First-principles data

Compound, System, Theory, Shortest nonbonded distance from adsorbate Cl to surface B [Å], Largest change in Si-Cl bond length on adsorption [Å], Largest change in Si-H bond length on adsorption [Å]
SiHCl3 adsorbed on freestanding monolayer h-BN, "molecular adsorbate, areal density 0.74 nm⁻²", r²SCAN+rVV10, 3.59, 0.001, 0.000